First-principles data

Within DFT (PBEsol), a Zr substitutional on La (Zr<sub>La</sub>) (site 3 of 3) in La3 O6 Sc1 in R3, no. 146 (1-in-9 replacement) is found to have a M<sub>tot</sub> per cell of 1 μB and a maximum site-projected spin moment of 0.342 μB.
Sb substituting for Te (site 1 of 4) in WMo3S4Te4 in P3m1 (1 in 12) was studied in rev-vdW-DF2 (remark: doubtful), where its c lattice constant equals 26.34 angstrom.
Within DFT (PBE), the (11-20) surface of Hf4C3N in R-3m (4.9 Å film) is found to have a DOS near E<sub>F</sub> (about ±0.2 eV) of 0.493 states/eV per atom.
A slab cut parallel to the (111) plane of Au1 Ga2 (film thickness ~7 Å) was studied in r2SCAN meta-GGA, where its calculated band gap E<sub>g</sub> equals 0.0 eV.
A 2D slab of monoclinic InSe (layer number N = 1) was studied in r2SCAN+D3(BJ), where its calculated direct band gap equals 2.413 eV. Measurements on bulk InSe (rhombohedral, R3m) find a smallest direct gap of 1.35 eV.
F substituting for O in HAlO2 in Pa-3 (1 in 16) was studied in PBE+D3 (remark: doubtful), where its M<sub>tot</sub> per cell equals 0.000 μB and its maximum site-projected spin moment equals 0.000 μB.
Within rev-vdW-DF2, ordered W<sub>0.5</sub>Mo<sub>0.5</sub>O<sub>3</sub> in Pm, no. 6 is found to have a mean interlayer distance of 7.088 angstrom.
The (11-20) surface of RbLaCl4 in R-3m (7.6 Å film) was studied in DFT (PBE), where its average nearest-neighbor distance equals 2.879 angstrom, its slab thickness between the outermost nuclei equals 6.723 angstrom and its smallest interatomic separation equals 2.700 angstrom.
A Cr substitutional on Mo (Cr<sub>Mo</sub>) in ordered W<sub>0.6</sub>Mo<sub>0.4</sub> in I4/mmm, no. 139 (1-in-10 replacement) was studied in r2SCAN meta-GGA, where its substitution energy E<sub>sub</sub> equals 0.6 eV.
the C1 Hf1 N2 Ti2 (10-10) surface in P-3m1, no. 164 (8.0-Å-thick slab) was studied in DFT-LDA, where its surface energy per unit area equals 3.5 J/m².
An In substitutional on Zn (In<sub>Zn</sub>) in CsCl-type LaZn (1-in-16 replacement) was studied in PET-OMAD-S (machine-learned potential), where its substitution energy E<sub>sub</sub> equals -0.4 eV.
Within DFT-LDA, the L11 PtPd (11-20) surface (9.6-Å-thick slab) (remark: doubtful: it includes the strain energy of another functional's geometry) is found to have a surface energy per unit area of 2.4 J/m².
Within r2SCAN+rVV10, a Co substitutional on Pt (Co<sub>Pt</sub>) in fluorite-type PtGa<sub>2</sub> (1-in-8 replacement) (remark: doubtful: it includes the strain energy of another functional's geometry) is found to have a substitution energy E<sub>sub</sub> of 1.5 eV.
Within vdW-DF2, Mo1 Nb1 Si6 V8 in I-42m, no. 121 is found to have a cell volume per atom of 14 Å^3/atom.
Within PBE+D3, a Ga substitutional on Ge (Ga<sub>Ge</sub>) (next to 2 Ge and 2 Si) in C1 Ge2 Si4 in Cm, no. 8 (dopant: Ga, 12.5%) is found to have a DOS near E<sub>F</sub> (about ±0.4 eV) of 0.086 states/eV per atom.
Within DFT (PBE), C3 Pb1 Si2 in Imm2, no. 44 is found to have a calculated band gap E<sub>g</sub> of 0.8 eV.